clean (010)-oriented NiSi surface (Pnma convention, b shorter than a and c), surface Ni atom (bonded to 6 Si, and to Ru of the adsorbate; 1.2 Å below the adsorbate-free surface's top heavy atom) beside intact adsorbed RuO4, coverage 0.89 per nm²; RPBE ΔSCF on r2SCAN+rVV10 geometries (remark: its lab check passed, but had no case like this; the thin slab distorts; the surface is metastable, as it has a lower form; partly dissociated, with a bond stretched by over 18%; at best metastable, as a reacted form is lower); Ni 2p3/2 binding energy shift relative to the substrate peak -0.52 eV